[the RPA on formation and cohesion (on r²SCAN's orbitals)] rhombohedral InGaS3 [R3m, No. 160]: ΔEf^RPA = -0.78 eV/atom, cohesive energy E_coh from ACFDT-RPA = 3.46 eV/atom
[r2SCAN] TaW2Ir [P4/nmm]: E_form = -0.21 eV/atom
[r2SCAN] trigonal Ni9RuCu2 [P-3m1, No. 164]: maximum magnetic moment on an individual atom = 1.30 μB, μ_0M_s = 0.64 T, Fermi-level spin polarization magnitude = 46 %, magnetic energy difference ΔE = E_other − EFM (lowest-energy other order) = 28 meV per magnetic atom
[RPBE] W10Ge10Si9 [P-4], (001) surface, slab: large: RPBE-calculated hydrogen adsorption energy ΔE_H* = -0.15 eV, RPBE-calculated chlorine adsorption energy ΔE_Cl* = -0.71 eV, hydrogen adsorption energy minus chlorine adsorption energy calculated with the RPBE functional = 0.56 eV